Calculated properties

r²SCAN+rVV10 run on Fm-3m HfN(100) on R-3m Sr2NI(10-11) (remark: this method failed a lab check: work of separation) finished: work of separation = 0.411 J/m2
r2SCAN run on hexagonal TaCaB₄ (No. 191) finished: magnetic moment per atom = 0.00 μB/atom
r2SCAN run on W₃Zr/amorphous Al₂O₃ (remark: a learned potential made the glass) finished: Φ_m of the separated electrode = 3.56 eV, work per unit area to separate the interface without relaxation = 2.93 J/m2
HSE06 with spin–orbit coupling run on Ge/In₀.₇₅Al₀.₂₅As₀.₀₆₂₅P₀.₉₃₇₅ heterostructure on a (110) Ge substrate (remark: this method failed a lab check: barrier for electrons) finished: conduction band offset (In₀.₇₅Al₀.₂₅As₀.₀₆₂₅P₀.₉₃₇₅ relative to Ge) = 0.138 eV
r²SCAN+rVV10 with HSE06 band edges run on BaBr₂(100) (Pnma)/Rb₂PtS₂(001) (Immm) heterojunction finished: valence band offset (BaBr₂ relative to Rb₂PtS₂) = -4.40 eV, conduction band offset (BaBr₂ relative to Rb₂PtS₂) = -1.62 eV
r²SCAN+rVV10 run on CuAl(001) (C2/m) on YSe(100) (Fm3̄m) finished: work of separation = 1.71 J/m2, shortest distance across the interface = 2.52 Å, Φ(CuAl) − Φ(YSe) = 1.69 eV
r²SCAN+rVV10 with HSE06 band edges run on Fm-3m Ag(111) on I4/mmm Ca4As2O(001), fit 2 (remark: this method failed a lab check: a barrier's change between two metals on one substrate) finished: Φ_Bn = 0.632 eV, Φ_Bp = 1.23 eV
r²SCAN+rVV10 with HSE06 band edges run on Ba(110) on CaO(001) (rock salt structure) finished: Φ_Bn = 1.38 eV
r2SCAN run on orthorhombic ZnRhHf (No. 63) finished: magnetic moment per atom = 0.00 μB/atom
HSE06 with r²SCAN's spin-orbit shift run on SrFI/MoSi₂N₄ heterobilayer finished: theoretical E_g(MoSi₂N₄) = 2.40 eV, theoretical E_g(SrFI) = 5.42 eV
r²SCAN+rVV10 with HSE06 band edges run on single-layer GeSe/TiTe₂ (remark: this method failed a lab check: a barrier's change between two contacts, against spectra) finished: Φ_Bn = 1.60 eV, Φ_Bp = 0.268 eV
r²SCAN+rVV10 run on ScPdSb(110) (F4̄3m) on HgCdO₂(100) (C2/m) finished: work of separation = 2.01 J/m2, shortest distance across the interface = 1.97 Å, interface dipole Δ = -0.575 eV
r2SCAN run on orthorhombic In₃ZrMg₂ (No. 65) finished: work of adhesion to the (001) face of MgO calculated with the r²SCAN meta-GGA = 0.53 J/m2, MgO(001) interface energy σ_int from r2SCAN DFT = 1.39 J/m2, wetting ratio on MgO(001) (r2SCAN) = 0.32
HSE06 run on InAs (indium(III) arsenide) finished: theoretical band gap E_g = 0.43 eV [experimental value: band gap = 0.35 eV (zincblende, 298 K, direct)]
a dielectric-dependent hybrid with spin–orbit coupling run on K₀.₅Na₀.₅TaO₃/Ba₀.₅Sr₀.₅TiO₃ heterostructure on a (001) K₀.₅Na₀.₅TaO₃ substrate finished: valence band offset (K₀.₅Na₀.₅TaO₃ relative to Ba₀.₅Sr₀.₅TiO₃) = -0.464 eV, theoretical E_g(K₀.₅Na₀.₅TaO₃) = 3.95 eV, theoretical E_g(Ba₀.₅Sr₀.₅TiO₃) = 3.29 eV
r²SCAN+rVV10 with HSE06 band edges run on Pm-3m Rb3AuO(110) on P63mc GaN(11-20) finished: valence band offset (Rb₃AuO relative to GaN) = 2.56 eV, conduction band offset (Rb₃AuO relative to GaN) = 0.336 eV